Calculated properties

AlRhMgLi (#216) was studied in r²SCAN, where its resistivity at 300 K equals 7.0 μΩ cm.
Al2OsTc (#225) was studied in r²SCAN, where its formation energy equals -0.37 eV/atom.
Cs2OsO4 (I-42d) was studied in r²SCAN (remark: without LO-TO splitting), where its highest zone-center phonon equals 885 cm-1.
Within r²SCAN, Ag5Te2Br (Pnma) is found to have a bulk modulus of 40 GPa.
Within r²SCAN, PbYLi (#62) is found to have a magnetic moment of 0.00 μB/atom.
Ta2Zn2Mg2O9 (#165) was studied in r²SCAN+rVV10, where its density equals 7.07 g/cm³, its energy above competing phases equals 20 meV/atom and its cohesive energy equals 6.03 eV/atom.
Within AMSET in r²SCAN with spin-orbit coupling, Cd2CaSb2 (#164) is found to have a Seebeck coefficient with 10¹⁹ holes per cm³ at 600 K by AMSET of 284 μV/K.
Within r²SCAN+rVV10, PtCa4N3 (#38) is found to have a formation energy of -0.88 eV/atom.
Ag2CaCl4 (#65) was studied in r²SCAN+rVV10, where its volume equals 23.8 Å³/atom.
NbGeSb (#129) was studied in GGA-PBEsol, where its spin polarisation of the current, negative for the minority spin equals 0.0 % and its ratio of the highest to the lowest plasma frequency equals 1.04.
Nb3GaC2 (R3m) was studied in GGA-PBEsol, where its resistivity at 300 K of a square wire 8 nm wide equals 64.1 μΩ cm.
Experiment gives AlMgB4 (phase not stated) a superconducting temperature of 12 K. AlMgB4 (#191) was studied in isotropic Eliashberg theory in r²SCAN, where its superconducting temperature by isotropic Eliashberg theory in r2SCAN equals 0.0 K.